Calculated properties

Crystal	Space group	System	Theory	Remark	Result
tetragonal NbMoCu₂Al₄	#115	-	DFT-PBEsol	doubtful: it relaxed to a cell whose proportions differ from the given one's by over 8%	density of states within about 0.4 eV of the Fermi energy 0.632 states/eV per atom
CsSe3	P-1	+2.4% uniaxial strain along [001], other dimensions held	DFT-r2SCAN	doubtful	directionally averaged hole effective mass (harmonic mean) 2.666 m_e
monoclinic Sn₂GeTe₃	#15	-	vdW-DF-cx	doubtful: the gap is so narrow that the bands may be crossed or inverted	theoretical minimum direct band gap 0.066 eV
Y4Au4SiGe3	Cm	-1.2% biaxial strain in the (010) plane	optB88-vdW	-	density of states within about 0.4 eV of the Fermi energy 0.411 states/eV per atom
rhombohedral HgCdSTe	#160	+1% (0001) biaxial strain	SG4	-	theoretical E_gap 0.0 eV
tetragonal CaCoGe	#129	external pressure of 3 GPa	DFT-HSE06	-	mean atomic volume 18 Å^3/atom
monoclinic ordered HgS₀.₆Se₀.₄	#8	+2.4% strain applied along the [010] axis	mBJ	-	theoretical E_gap 0.3 eV
rhombohedral K₃TeO₃F₃	#146	-1.5% (0001) biaxial strain	DFT-r2SCAN	-	mean atomic volume 17 Å^3/atom